At the DFT (r2SCAN) level, C3Si (Pmma) (+1.5% biaxial strain in the (001) plane) shows an E(ε) − E(0) of 6.826 meV per atom and an average in-plane stress (tensile positive) of 9.001 GPa.

At the DFT (r2SCAN) level, Ga4As3Bi (P-43m) (+4.5% shear strain between [001] and [110]) (remark: doubtful: the k-mesh, or the interpolation on it, may be too coarse) shows an E(ε) − E(0) of 6.974 meV per atom and a shearing stress (τ) of 2.091 GPa.

At the PET-MAD-S 1.6 (machine-learned potential) level, Pb<sub>5</sub>Ge<sub>2</sub>Sn<sub>3</sub> (Imm2) (+2% biaxial strain in the (010) plane) shows an E(ε) − E(0) of 5.766 meV per atom and an average in-plane stress (tensile positive) of 1.268 GPa.

At the DFT (r2SCAN) level, Ca<sub>3</sub>MgMo<sub>4</sub>O<sub>16</sub> (C2) (+1.5% shear strain between [001] and [010]) shows an E(ε) − E(0) of -0.327 meV per atom and a shearing stress (τ) of -0.384 GPa.